DFT results

Formula, Symmetry, Case, Theory, Result
Si5CGe4, R3m, -2% uniaxial strain along [0001], MS2, density of states within about 0.2 eV of the Fermi level 0.039 states/eV per atom
Sb4S3Te3, C2/m, +1% biaxial strain in the (001) plane, PBE+D3(BJ), "energy relative to the unstrained cell 1.045 meV/atom; mean in-plane stress, positive in tension 0.607 GPa"
D019 Ti3Sn, P6_3/mmc, -, CHGNet 0.3.0 (machine-learned potential), volume 18.0 Å³ per atom
Ge2SbAuTe5, P3m1, -, rev-vdW-DF2, formation energy -0.05 eV per atom
CoRh, P-6m2, -, MACE-MPA-0 (machine-learned potential), bulk modulus 226 GPa
HfZrNb2O8, Pmm2, -0.5% biaxial strain in the (001) plane, PET-MAD-S 1.6 (machine-learned potential), volume 10.7 Å³ per atom
InTaS2Se2, Pm, -, PBE+D3(BJ), lattice constant a 5.824 Å; lattice constant b 3.615 Å; lattice constant c 6.683 Å; density 6.116 g/cm³; mean distance to the nearest neighbour 2.524 Å; β of the conventional cell 92.28 °
SnGeSiN4, Pm, -, PET-OMat-S+D3(BJ) (machine-learned potential), elastic Debye temperature 496.4 K